First-principles data

Crystal; Space group; System; Method; Remark; Result
AsBr2⁻ + O dissociation channel of electron attachment to an isolated AsOBr2 molecule; -; -; ωB97M-V//ωB97X-D3(BJ); "not checked against measurements; a ground state's spin is unsure"; thermodynamic threshold energy at 0 K 1.35 eV
pre-reaction complex of the gas-phase oxidative addition W(CO)5 + HI → WHI(CO)5; -; singlet state; PW6B95-D3(BJ)//ωB97X-D3(BJ); not checked against measurements; ΔH(298 K) relative to separated reactants -80.2 kJ/mol
gas-phase ligand exchange MoH2Cp2 + SiH3N(CH3)2 → MoH(N(CH3)2)Cp2 + SiH4; -; -; ωB97X-D3(BJ); -; "r(Mo–H) of the reacting bond in the first reactant 1.67 Å; MBO(Mo–H) for the reacting bond in the first reactant 0.84; Hirshfeld partial charge on the Mo atom of the first reactant 0.35 e; Si–N interatomic distance for the bond undergoing reaction in the second reactant 1.72 Å; BO_Mayer(Si–N) of the reacting bond in reactant 2 1.11; Hirshfeld charge on Si in the second reactant 0.34 e"
β-Si3N4(0001) with 6.0 NH2 and 6.0 NH per nm²; -; "F atom (bonded to Si; one of 2 alike) of intact adsorbed SiF2, coverage 0.67 per nm²"; HSE06 ΔSCF on r2SCAN+rVV10 geometries; "not checked against measurements; at best metastable, as a reacted form is lower"; F 1s core-level shift with respect to Si-bound F in gaseous SiF2 -3.94 eV
CrB-type ScSi; Cmcm; -; TASK; not checked against measurements; "G/A (ballistic) across (001) 0.811 ×10¹⁵ S/m²; G/A (ballistic) across (100) 0.239 ×10¹⁵ S/m²; G/A (ballistic) across (010) 0.311 ×10¹⁵ S/m²; G/A (ballistic) across (110) 0.257 ×10¹⁵ S/m²; G/A (ballistic) across (101) 0.619 ×10¹⁵ S/m²; G/A (ballistic) across (011) 0.765 ×10¹⁵ S/m²"
Ru(0001) surface reaction between an adsorbed hfac ligand and NH3* that produces H(hfac)* and NH2*; -; Hhfac: hexafluoroacetylacetone (enol), hfac: hexafluoroacetylacetonate; rev-vdW-DF2; "this method missed its lab check; a lower minimum lies just before the saddle"; energy barrier measured from the isolated adsorbed reactants 0.85 eV
gaseous AsH(CF3); -; name: hydrido(trifluoromethyl)arsenic; ωB97X-D3(BJ); -; "ZPVE 0.574 eV; lowest harmonic frequency 167 1/cm; ω_max (harmonic) 2260 1/cm"
SiBr3CH3 on Si-terminated hexagonal MoSi2(10-11); -; -; optB88-vdW//rev-vdW-DF2; the same calculation in rev-vdW-DF2 missed its lab check; "energy of adsorption (negative = exothermic) -0.67 eV; E_form using CH4, SiH4, HBr and H2 gases as references -2.99 eV"
amorphous InGaZnO4 with a low mass density of 5.53 g cm⁻³; -; "O atom (bonded to 2 In and 2 Zn; 2.74 Å from the defect) at an O vacancy (charge 0; the missing O was bonded to 2 Ga and 3 Zn; nearest metals Zn at 1.7 Å, Ga at 1.7 Å, Ga at 2.3 Å, Zn at 2.4 Å and Zn at 2.5 Å)"; DFT (r2SCAN); "such values missed their lab check; a learned potential made the glass"; "¹⁷O quadrupole coupling constant (C_Q) 4.10 MHz; quadrupolar asymmetry 0.10"
aqueous [Cu(H2O)6]²⁺; -; octahedral, doublet; ωB97M-V/SMD//B3LYP-D4 with 12 explicit outer waters; -; average total charge on the outer waters (IAO analysis) 0.60 e
B on N's site beside a vacancy of N in free-standing monolayer h-BN; -; -; r2SCAN+rVV10; "depends on the cell's size; not checked against measurements"; "formation energy when neutral (from α-B and N2 gas) 13.12 eV; defect formation energy in the neutral charge state, B-rich limit 7.74 eV; defect formation energy in the neutral charge state, N-rich limit 15.81 eV"
AuAl; P21/m; exchange of a host Al atom with a neighboring Al vacancy, atom moves 2.94 Å from the 2e aluminum site lying 2.59 Å from its nearest neighbor, gold, to a symmetry-related site, a shift of (-0.11, -0.5, 0.36) in direct coordinates, unit cell with β = 92°; r2SCAN + a wind-force scattering model; this method missed its lab check; wind effective valence times resistivity, K, with the current parallel to the atomic jump (negative sign for a wind force along the electron flow) -66 μΩ cm
bare W(110); -; "reaction Ru(EtCp)2 → C14H17Ru* + H* (by C-H scission; Ru(EtCp)2 = bis(ethylcyclopentadienyl)ruthenium) at a full inhibitor layer of butanal (bound by butanal → C4H7O* + ½ H2; 4.0 per nm²), less one molecule per cell,, 1.48 nm² cell"; r2SCAN+rVV10; -; "length of the reacting C–H bond in the transition-state structure 1.50 Å; length of the reacting H–W bond in the transition-state structure 1.85 Å; length of the reacting C–W bond in the transition-state structure 2.29 Å"
baddeleyite-type HfO2; -; carbon at the oxygen position, charge +3, spin 1/2, on the O site with 3 Hf at a mean 2.08 Å, about C1 symmetry, nucleus: Hf with 6 O at 2.06 to 2.19 Å and 1 C at 2.31 Å, 2.31 Å from the atom with the most spin; DD-PBE0 on HSE06 geometries; the isotropic part lacks core polarization; "¹⁷⁷Hf isotropic hyperfine parameter a_iso 18.1 MHz; ¹⁷⁷Hf anisotropic hyperfine parameter b (A∥ = a + 2b) 11.1 MHz"
loss of H⁻ from gaseous ScH⁻ leaving a neutral Sc atom; -; -; ωB97M-V//ωB97X-D3(BJ); not checked against measurements; ΔE of dissociation at 0 K 2.15 eV
fluorinated (111) facet of bixbyite In2O3 carrying 3.4 F per square nanometre; -; reaction In* + 3 F* → In vacancy + InF3(g) at a top In atom (originally bonded to 3 O and 3 F), surface unit cell of 1.78 nm²; rev-vdW-DF2//r2SCAN+rVV10; not checked against measurements; E_des of the etch product 5.54 eV